Computed values

We ran LDA+U on Li$_2$FeO$_3$ (space group C2/m) (ε$_{biax}$ = +2% in the (001) plane) and found that its total magnetic moment per atom is 0.7 μ_B/atom.